Calculated properties

According to PBEsol ΔSCF on r2SCAN+rVV10 geometries, an O atom (in C3H8AlO2; bonded to H and Al; accepting an H bond from O) of the adsorbed product of the step O-AlMe(OiPr)* + H2O → O-Al(OH)(OiPr)* + CH4 (earlier: AlMe2(OiPr) monomer binds at O-H and loses Me as CH4) on hydroxylated (0001) slab of hexagonal La2O3 (OH coverage: 10.0 nm⁻²) (coverage 0.83 per nm²) (remark: its lab check passed, but had no case like this; one of several forms of this termination; the surface is metastable, as it has a lower form; the substrate's O line converged slowly; the product may have lower forms; a little less sure, as it converged slowly) has a XPS chemical shift of O 1s from the substrate component of 3.44 eV.

At the PBEsol ΔSCF on r2SCAN+rVV10 geometries level, an O atom (bonded to H and C) of intact adsorbed hexafluoroacetylacetone (enol) on bare GaAs(110) (coverage 0.74 per nm²) (remark: not checked against measurements) shows an O 1s core-level shift (CLS) vs. O bonded to H and C in gas-phase Hhfac of -3.10 eV.

At the PBEsol ΔSCF on HSE06 geometries level, an O atom (bonded to 3 Si at 1.70 to 1.81 Å; 3.6 Å from the defect's centre; 3.6 Å into the amorphous SiO2 from the interface) at an O vacancy (charge +2; 2.9 Å into the amorphous SiO2 from the interface) in a stack of amorphous Al2O3 on amorphous SiO2 (remark: atoms' shifts narrowly missed their lab check; one small model of the interface) shows an O 1s BE shift vs. the same atom without the defect of 3.25 eV, an O 1s chemical shift due to initial-state effects, relative to the same atom in the defect-free system of 3.47 eV and a final-state contribution to the O 1s core-level shift relative to the same atom without the defect of -0.22 eV.

At the HSE06 ΔSCF on r2SCAN+rVV10 geometries level, an O atom (bonded to S and Zn of the surface; O-surface S 1.65 Å, O-surface Zn 1.99 Å) of reacted O3 (split into 3 × O (on S and Zn)) on bare zinc-blende ZnS(110) (coverage 0.82 per nm²) (remark: not checked against measurements; other products may be lower) shows an O 1s binding energy shift relative to O bonded to O in gas-phase O3 of -5.27 eV.

At the HSE06 ΔSCF level, an O atom (bonded to 4 Zr at 2.08 to 2.40 Å; 2.6 Å from the defect's centre; 6.0 Å into the amorphous ZrO2 from the interface) at an O vacancy (charge +2; 5.7 Å into the amorphous ZrO2 from the interface) in a stack of amorphous ZrO2 on amorphous Al2O3 (remark: atoms' shifts narrowly missed their lab check; one small model of the interface; includes a wider rearrangement of the stack) shows an O 1s BE shift vs. the same atom without the defect of -0.15 eV.

According to HSE06 ΔSCF on r2SCAN geometries, an O atom (of a hydroxyl; neighbours Zn at 2.08 Å (which has 4 O), Zn at 2.11 Å (4 O), In at 2.13 Å (5 O); H at 0.988 Å; 0.99 Å from the defect) at interstitial H (charge +1; as a hydroxyl; nearest metals Zn at 2.4 Å, Zn at 2.6 Å, Ga at 2.6 Å, In at 2.8 Å and Ga at 2.8 Å) in a-InGaZnO (In:Ga:Zn = 1:1:2) (remark: a learned potential made the glass; without the cell's charged background, about 0.2 eV higher per unit of positive charge) has an O 1s XPS binding energy shift vs. the mean over O atoms in the defect-free film of 1.66 eV.

According to HSE06 ΔSCF, an O atom (bonded to 3 Al at 1.80 to 1.83 Å; 4.6 Å from the defect's centre; 0.2 Å into the amorphous Al2O3 from the interface) at an O vacancy (charge 0; 2.2 Å into the amorphous InGaZn4O7 from the interface) in a stack of a-Al2O3/a-InGaZn4O7 stack (remark: atoms' shifts narrowly missed their lab check; one small model of the interface) has an O 1s binding energy shift relative to the average inside the defect-free amorphous Al2O3 of 1.05 eV.

At the r2SCAN ΔSCF level, an O atom (of a hydroxyl; neighbours In at 2.22 Å (which has 6 O), In at 2.25 Å (6 O), In at 2.37 Å (6 O); H at 0.983 Å; 0.98 Å from the defect) at interstitial H (charge +1; as a hydroxyl; nearest metals In at 2.7 Å, In at 2.8 Å, Zn at 2.8 Å, In at 2.9 Å and In at 3.1 Å) in amorphous indium-zinc oxide (2:1 In:Zn) (remark: a learned potential made the glass; without the cell's charged background, about 0.2 eV higher per unit of positive charge) shows an O 1s XPS binding energy shift vs. the mean over O atoms in the defect-free film of 1.42 eV.

According to HSE06 ΔSCF, an O atom (bonded to 4 Hf at 2.11 to 2.36 Å; 2.7 Å from the defect's centre; 3.4 Å into the amorphous HfO2 from the interface) at an O vacancy (charge +2; 1.9 Å into the amorphous HfO2 from the interface) in a stack of amorphous HfO2 on amorphous InGaZnO4 (remark: atoms' shifts narrowly missed their lab check; one small model of the interface; includes a wider rearrangement of the stack; atoms move off their sites; the defect has rebonded away from its first site) has an O 1s binding energy shift relative to the average inside the defect-free amorphous HfO2 of 0.15 eV.

According to r2SCAN ΔSCF on r2SCAN+rVV10 geometries, an O atom (in C4H12O4Ti; bonded to C and Ti; one of 2 alike) of reacted Ti(OMe)4 (turned into C4H13O5Ti (with OH from the slab, on Si)) on Si(100)-(2×1) with every dimer capped by one OH and one H, the OH groups aligned on one side of the row (coverage 0.85 per nm²) (remark: not checked against measurements; the surface is metastable, as it has a lower form; other products may be lower) has a core-level O 1s binding-energy shift (relative to O bonded to C and Ti in gaseous Ti(OMe)4) of -0.67 eV, an initial-state part of the O 1s shift (relative to O bonded to C and Ti in gaseous Ti(OMe)4) of 0.53 eV and a final-state (screening) part of the O 1s shift (relative to O bonded to C and Ti in gaseous Ti(OMe)4) of -1.20 eV.

According to r2SCAN ΔSCF, Sc on Si's site in Si2N2O [Cmc21] (charge -1, atom: O with 1 Si at 1.59 Å and 1 Sc at 1.91 Å, 1.9 Å from the defect) (remark: such values missed their lab check) has an O 1s XPS chemical shift relative to the defect-free host of -2.24 eV, an initial-state O 1s binding-energy shift with respect to the pristine crystal of -1.82 eV and a core-hole screening component of the oxygen 1s XPS chemical shift vs. the defect-free crystal of -0.42 eV.

According to r2SCAN ΔSCF, an O atom (neighbours Ga at 1.84 Å (which has 4 O), In at 2.16 Å (4 O), In at 2.19 Å (6 O), In at 2.44 Å (6 O); 2.66 Å from the defect) at an O vacancy (charge +2; the missing O was bonded to 2 In, 1 Ga and 1 Zn; nearest metals Zn at 2.3 Å, Ga at 2.3 Å, In at 2.4 Å, In at 2.4 Å and Zn at 3.7 Å) in amorphous InGaZnO4 (cooled at 3 K/ps) (remark: not checked against measurements; a learned potential made the glass; without the cell's charged background, about 0.2 eV higher per unit of positive charge) has an O 1s XPS binding energy shift vs. the mean over O atoms in the defect-free film of 0.36 eV.

At the HSE06 ΔSCF level, an O atom (bonded to 2 Si at 1.60 Å with an angle of 158°; 4.2 Å from the defect's centre; 3.0 Å into the amorphous SiO2 from the SiO2/HfO2 interface nearest the channel's upper face) at a Si dangling bond (backed by two Si and one Ge) with added F (charge 0; 0.2 Å into the amorphous SiO2 from the Si0.5Ge0.5/SiO2 interface at the channel's upper face) in a stack of HfO2/SiO2 on s-Si0.5Ge0.5(001) (pseudomorphic to Si) (remark: atoms' shifts narrowly missed their lab check; one small model of the interface; the alloy is an ordered stand-in) shows a ΔBE of O 1s (reference: mean line inside the a-SiO2 on top of the channel, defect absent) of -0.12 eV.

At the r2SCAN ΔSCF on r2SCAN+rVV10 geometries level, an O atom (in C6H15O3Ti; bonded to C and Ti; one of 2 alike) of the adsorbed product of the step O-Ti(OiPr)3* + H2O → O-Ti(OH)(OiPr)2* + iPrOH (earlier: Ti(OiPr)4 binds at O-H and loses OiPr as iPrOH) on amorphous Ta2O5 surface at a coverage of 4.7 OH per nm² (coverage 0.79 per nm²) (remark: not checked against measurements; one small patch, and a learned potential made the glass; the surface is metastable, as it has a lower form; the product may have lower forms) shows an O 1s BE shift vs. O bound to C and Ti in TTIP vapor of -0.78 eV, an initial-state part of the O 1s shift (relative to O bonded to C and Ti in gaseous Ti(OiPr)4) of 0.28 eV and a final-state (screening) part of the O 1s shift (relative to O bonded to C and Ti in gaseous Ti(OiPr)4) of -1.06 eV.

At the HSE06 ΔSCF on r2SCAN geometries level, an O atom (neighbours Ga at 1.83 Å (which has 3 O), Ga at 1.98 Å (5 O), Ga at 2.07 Å (5 O); 2.87 Å from the defect) at an O vacancy (charge 0; the missing O was bonded to 2 Ga and 1 Zn; nearest metals Ga at 1.5 Å, Ga at 1.6 Å, Zn at 1.6 Å, Zn at 3.7 Å and Ga at 3.8 Å) in amorphous gallium-zinc oxide (2:1 Ga:Zn) (remark: not checked against measurements; a learned potential made the glass) shows an O 1s XPS binding energy shift vs. the mean over O atoms in the defect-free film of -0.73 eV.

According to RPBE ΔSCF on r2SCAN+rVV10 geometries, an O atom (in C4H10AlO; bonded to C and Al, and to Al of the surface) of the adsorbed product of the step AlMe2(OiPr) → AlMe(OiPr)* + Me* on clean Al(111) (coverage 0.91 per nm²) (remark: not checked against measurements; the product may have lower forms) has a core-level O 1s binding-energy shift (relative to O bonded to C and Al in gaseous AlMe2(OiPr), after adding the adsorbate-free surface's work function) of -0.56 eV.